Cd2PtO4 (Cmmm)
functional: WC
enthalpy of formation: -1.1 eV atom⁻¹

GaIn₂As₃ (Immm)
functional: MS-PBEl
remark: doubtful: it includes the strain energy of another functional's geometry
enthalpy of formation: 0.0 eV atom⁻¹

Ga₂Ag₇ (P3̄m1)
functional: DFT (r2SCAN)
mean atomic volume: 17 Å^3/atom

CH₃Cl₃Sn (Pnma), under 2 GPa
functional: r²SCAN0
calculated minimum direct energy gap: 6.183 eV

AlSc₆N₇ (I4/mmm), under 6 GPa
functional: N12
DOS near E_F (about ±0.4 eV): 0.036 states/eV per atom

C₉H₆AuClN₃PS₃ (P1̄), under 2 GPa
functional: HISS
remark: doubtful
average electron effective mass: 5.47 m_e

SnSSe (Pccm)
functional: r²SCAN+D3(BJ)
crystal density: 4.086 g/cm3
mean distance to the closest neighbouring atom: 2.485 Å
unit cell dimension a: 6.263 Å
b-axis lattice constant: 9.125 Å
lattice parameter c: 6.535 Å

Pb₂LiNaCl₆ (R3)
functional: vdW-DF2
enthalpy of formation: -1.7 eV atom⁻¹

Ag₂Co₅Ir (Amm2), uniaxially strained by +1% along [001]
functional: optPBE-vdW
DOS near E_F (about ±0.2 eV): 1.190 states/eV per atom
spin polarization near E_F: -67.13 %
largest atomic spin magnetic moment: 1.794 μ_B

Re₂Mo₂S₃Te₅ (P3m1), under 0.5 GPa
functional: DFT (r2SCAN)
total magnetic moment per atom: 0.1 μB per atom

GaSb₃P₃As (Pm)
functional: PBEsol+D3
DOS near E_F (about ±0.2 eV): 0.278 states/eV per atom

UAs (Pm-3m)
functional: HSE03
DOS near E_F (about ±0.2 eV): 0.549 states/eV per atom
spin polarization near E_F: 81.95 %
largest atomic spin magnetic moment: 2.523 μ_B
observed: UAs (rock-salt, Fm-3m): ordered moment 1.93 μB (for U, antiferromagnetic phase between 66 and 128 K, neutron diffraction)

ZnAg₂Mg (P4/mmm)
functional: DFT (r2SCAN)
remark: doubtful
Fermi-surface average of v_F: 12.96 10⁵ m/s

CuIrN₄ (Cmmm)
functional: SevenNet-l3i5 (machine-learned potential)
mean atomic volume: 11 Å^3/atom

Fr2NaLiSe2 (P-4m2), -1.5% uniaxial strain along [100]
functional: DFT (PBEsol)
mean atomic volume: 31 Å^3/atom

Ag₃AsS₄ (silver thioarsenate) (Pmn2₁), -1% isotropic strain within the (100) plane
functional: hybrid DFT (HSE06)
calculated minimum direct energy gap: 1.723 eV
harmonic average of the effective mass of holes over crystal directions: 0.527 m_e
strain energy per atom: 0.892 meV atom⁻¹
average in-plane stress (tensile positive): -0.757 GPa

Ni2FeAl (Fm-3m)
functional: r²SCAN+SOC
total magnetic moment per atom: 0.9 μB per atom

ThSe₂ (thorium diselenide) (P4/nmm)
functional: DFT (PBEsol)
DOS near E_F (about ±0.2 eV): 0.223 states/eV per atom

Pb3CdTe4 (Amm2)
functional: vdW-DF3-opt1
calculated band gap: 0.3 eV

RhMn (Pm-3m)
functional: DFT (r2SCAN)
remark: doubtful
elastic stiffness constant C11: 275.3 GPa

Sc₃As₂Se (P3̄m1)
functional: hybrid DFT (HSE06)
remark: doubtful: it includes the strain energy of another functional's geometry
enthalpy of formation: -1.7 eV atom⁻¹

Ni3Co (P63/mmc), +2.4% biaxial strain in the (0001) plane
functional: EAM (force field)
strain energy per atom: 13.71 meV atom⁻¹
average in-plane stress (tensile positive): 7.747 GPa

BiGaRh₂Nb₂ (I4̄2d)
functional: hybrid DFT (HSE06)
elastic stiffness constant C13: 128.8 GPa
elastic stiffness constant C33: 247.3 GPa
elastic stiffness constant C44: 74.25 GPa
Poisson's ratio (Hill): 0.322
v_L (polycrystal): 5.155 km s⁻¹
polycrystalline shear wave velocity: 2.640 km s⁻¹

Al₂GaSb₃ (P3m1)
functional: DFT (PBEsol)
mean atomic volume: 29 Å^3/atom